Computed values

DFT-r2SCAN gives a Ga atom (bonded to 5 O; 3.57 Å from the defect) at interstitial H (charge -1; as H on metal; nearest metals Ga at 1.5 Å, Ga at 2.7 Å, Ga at 2.8 Å, Ga at 2.9 Å and Ga at 3.1 Å) in a-InGaO (In:Ga = 1:5) (remark: such values missed their lab check; a learned potential made the glass; usually not the lowest form at this charge) a ⁷¹Ga C_Q of 19.7 MHz and an asymmetry η_Q of the quadrupole coupling tensor of 0.10. DFT-r2SCAN predicts that a Ga atom (bonded to 4 O at 1.81 to 1.89 Å) (the 4th highest in coupling of 4 such) in a-InGaZnO (In:Ga:Zn = 1:4:1) (non-defective cell, melt-quench realization 3) (remark: such values missed their lab check; a learned potential made the glass; the sign means little, as η is near 1) has a ⁷¹Ga C_Q of -16.7 MHz and an asymmetry η_Q of the quadrupole coupling tensor of 0.94. HSE06 on r2SCAN geometries predicts that a Ga atom (bonded to 4 O at 1.81 to 1.90 Å) in Ga2O3 in the amorphous phase (non-defective cell, melt-quench realization 5) (remark: such values missed their lab check; a learned potential made the glass) has a ⁷¹Ga C_Q of -25.7 MHz. HSE06 on r2SCAN geometries gives a Ga atom (bonded to 4 O; 3.34 Å from the defect) at an O vacancy holding one H (charge -1; as H on metal; the missing O was bonded to 2 Ga and 1 Zn; nearest metals Ga at 1.8 Å, Ga at 1.9 Å, Ga at 3.1 Å, Ga at 3.1 Å and Zn at 3.3 Å) in amorphous Ga-Zn oxide (Ga:Zn = 2:1) (remark: such values missed their lab check; a learned potential made the glass; metals trap two of the electrons) a ⁷¹Ga C_Q of -6.4 MHz. LAK on r2SCAN geometries gives a Ga atom (bonded to 4 O and 1 H; to 4 O without the defect; 1.82 Å from the defect) at an O vacancy holding two H (charge 0; as two H on metals; the missing O was bonded to 3 Ga; nearest metals Ga at 1.7 Å, Ga at 1.9 Å, Ga at 2.1 Å, Zn at 2.9 Å and Ga at 3.0 Å) in a-GaZnO (Ga:Zn = 5:1) (remark: such values missed their lab check; a learned potential made the glass) a ⁷¹Ga C_Q of 15.0 MHz. DFT-r2SCAN predicts that a Ga atom (bonded to 4 O; 3.31 Å from the defect) at an O vacancy (charge +2; the missing O was bonded to 2 Ga and 1 Zn; nearest metals Zn at 1.5 Å, Ga at 2.1 Å, Ga at 2.9 Å, Zn at 3.1 Å and Ga at 3.3 Å) in amorphous Ga-Zn oxide (Ga:Zn = 1:1) (remark: such values missed their lab check; a learned potential made the glass; includes a lasting rearrangement of the glass; the sign means little, as η is near 1) has a ⁷¹Ga C_Q of 12.2 MHz and an asymmetry η_Q of the quadrupole coupling tensor of 0.91. LAK on r2SCAN geometries gives a Ga atom (neighbours O at 1.87, 1.92, 2.02 and 2.12 Å; H at 1.63 Å; nearest metal In at 3.02 Å; 1.63 Å from the defect) at an O vacancy holding one H (charge +1; as H on metal; the missing O was bonded to 1 In and 2 Ga; nearest metals Ga at 1.6 Å, In at 2.5 Å, Ga at 2.8 Å, Ga at 2.8 Å and In at 3.2 Å) in a-InGaZnO (In:Ga:Zn = 2:3:1) (remark: such values missed their lab check; a learned potential made the glass; includes a lasting rearrangement of the glass) a ⁷¹Ga C_Q of -26.9 MHz and an asymmetry η_Q of the quadrupole coupling tensor of 0.64. DFT-r2SCAN gives a Ga atom (bonded to 5 O; 2.72 Å from the defect) at interstitial H (charge +1; as a hydroxyl; nearest metals In at 2.5 Å, In at 2.5 Å, In at 2.7 Å, Ga at 2.7 Å and Ga at 2.7 Å) in a-InGaO (In:Ga = 1:2) (remark: such values missed their lab check; a learned potential made the glass) a ⁷¹Ga C_Q of -15.8 MHz and an asymmetry η_Q of the quadrupole coupling tensor of 0.54.